Calculated properties

Task: estimate the DD-PBE0 on HSE06 geometries result for the point defect K(Ga) in beta-Ga2O3 in C2/m (charge -1, spin 1/2, on the Ga site with 6 O at a mean 2.00 Å, about C1 symmetry, nucleus: Ga with 6 O at 1.95 to 2.08 Å, 2.08 Å from the atom with the most spin) (remark: this charge is never the stable one; the isotropic part lacks core polarization).
Answer: isotropic ⁶⁹Ga hyperfine coupling a -32.7 MHz and axial ⁶⁹Ga hyperfine coupling b (A∥ = a + 2b) -0.39 MHz

Task: estimate the DD-PBE0 on HSE06 geometries result for B on Ga's site next to Ca on Ga's site in wurtzite GaN in P63mc (charge 0, spin 1/2, about Cs symmetry, nucleus: Ga with 4 N at 1.95 Å, 3.46 Å from the atom with the most spin) (remark: the isotropic part lacks core polarization).
Answer: isotropic ⁶⁹Ga hyperfine coupling a -9.49 MHz and axial ⁶⁹Ga hyperfine coupling b (A∥ = a + 2b) 0.49 MHz

Q: What does PBEsol on HSE06 geometries give for Ga(As)-As(Ga) in zinc-blende GaAs (charge -1, spin 1/2, about C3v symmetry, nucleus: Ga with 3 Ga at 2.39 Å and 1 As at 2.49 Å, part of the defect, 4.03 Å from the atom with the most spin) (remark: this charge is never the stable one; the isotropic part lacks core polarization)?
A: The isotropic ⁶⁹Ga hyperfine coupling a is -7.48 MHz and the axial ⁶⁹Ga hyperfine coupling b (A∥ = a + 2b) is 9.02 MHz.

Q: What does r2SCAN on HSE06 geometries give for a vacancy of P next to interstitial H in zinc-blende GaP in F-43m (charge +1, spin 1/2, about Cs symmetry, nucleus: Ga with 4 P at 2.36 Å, 3.86 Å from the atom with the most spin) (remark: this charge is never the stable one; the isotropic part lacks core polarization; in a test radical the isotropic part was over 25% off the all-electron value)?
A: The isotropic ⁶⁹Ga hyperfine coupling a is 84.9 MHz and the axial ⁶⁹Ga hyperfine coupling b (A∥ = a + 2b) is 5.44 MHz.

Task: estimate the r2SCAN on HSE06 geometries result for Si(C)-Ga(Si) in 4H-SiC (4H polytype, charge 0, spin 1/2, on the hexagonal site of Si and the quasi-cubic site of C, about Cs symmetry, nucleus: Ga with 3 C at 1.95 to 1.96 Å and 1 Si at 2.29 Å, part of the defect, 2.29 Å from the atom with the most spin) (remark: the isotropic part lacks core polarization; in a test radical the isotropic part was over 25% off the all-electron value).
Answer: isotropic ⁶⁹Ga hyperfine coupling a -61.2 MHz and axial ⁶⁹Ga hyperfine coupling b (A∥ = a + 2b) 72.2 MHz